At the DD-r2SCANH with spin-orbit coupling level, Ca2RhH7 (space group R-3m, rhombohedral) shows a calculated energy gap of 5.64 eV. According to r2SCAN, Pt4Ag4Cd (space group I4/mmm) has an average volume per atom of 16.4 Å^3/atom.